Simulation summary

formula  symmetry  case  method  remark  result
orthorhombic TiMnV4Mo2  Pmmn, no. 59  -0.8% isotropic strain within the (001) plane  SevenNet-l3i5 (machine-learned potential)  -  elastic strain energy 1.218 meV per atom; average in-plane stress (σxx + σyy)/2 (tensile > 0) -1.748 GPa
tetragonal Ba2Pt3CuSn4  P-4m2, no. 115  uniaxial strain ε = +3% along [001]  PET-OMAD-S (machine-learned potential)  -  elastic strain energy 3.614 meV per atom; uniaxial stress σ (positive in tension) 1.679 GPa
orthorhombic La4GeSi3  Pmm2, no. 25  +0.75% isotropic strain within the (001) plane  PET-MAD-S 1.6 (machine-learned potential)  -  elastic strain energy 1.100 meV per atom; average in-plane stress (σxx + σyy)/2 (tensile > 0) 0.906 GPa
hexagonal LaGa2  P6/mmm, no. 191  uniaxial strain ε = -2% along [1-100]  PET-OMat-S (machine-learned potential)  -  elastic strain energy 3.488 meV per atom; uniaxial stress σ (positive in tension) -2.318 GPa
CrCo7  P4/mmm  +3% biaxial strain in the (001) plane, other dimensions held  MACE-MPA-0 (machine-learned potential)  -  elastic strain energy 23.72 meV per atom; average in-plane stress (σxx + σyy)/2 (tensile > 0) 10.63 GPa
Zn6Hg2S6TeSe  Imm2  +1.6% biaxial strain in the (001) plane  Stillinger-Weber (force field)  -  elastic strain energy 3.572 meV per atom; average in-plane stress (σxx + σyy)/2 (tensile > 0) 1.573 GPa
hexagonal FeB  P-6m2, no. 187  under uniaxial strain of +1.5% in the [1-100] direction, other dimensions fixed  MACE-MPA-0 (machine-learned potential)  -  elastic strain energy 2.149 meV per atom; uniaxial stress σ (positive in tension) 5.345 GPa
tetragonal AlMn  P4/mmm, no. 123  -1.2% isotropic strain within the (001) plane  PET-OMat-S (machine-learned potential)  not the ground state; doubtful: it relaxed to a cell whose proportions differ from the given one's by over 8%  elastic strain energy 3.124 meV per atom; average in-plane stress (σxx + σyy)/2 (tensile > 0) -3.211 GPa
rhombohedral NaIn4I5  R-3m, no. 166  +2.4% isotropic strain within the (0001) plane  GGA-PBEsol  -  elastic strain energy 1.933 meV per atom; average in-plane stress (σxx + σyy)/2 (tensile > 0) 0.334 GPa
kyanite (Al2SiO5)  P-1  +2% biaxial strain in the (001) plane  rigid-ion Morse (force field)  doubtful: a label or description may not fit the structure that was computed  elastic strain energy 7.420 meV per atom; average in-plane stress (σxx + σyy)/2 (tensile > 0) 6.311 GPa
Rb2K2AuBr2Cl  P2/m  +2.4% biaxial strain in the (001) plane  PET-OMAD-S (machine-learned potential)  -  elastic strain energy 2.369 meV per atom; average in-plane stress (σxx + σyy)/2 (tensile > 0) 0.428 GPa
monoclinic In3GaTeS3  Pm, no. 6  +1% isotropic strain within the (001) plane  r²SCAN  -  elastic strain energy 0.616 meV per atom; average in-plane stress (σxx + σyy)/2 (tensile > 0) 0.447 GPa